the gas-phase oxidative addition Ir(acac)(CO) + PH3 → IrH(acac)(PH2)(CO), acac: acetylacetonate / ωB97X-D3(BJ) / Hirshfeld charge at the Ir center of the product 0.14 e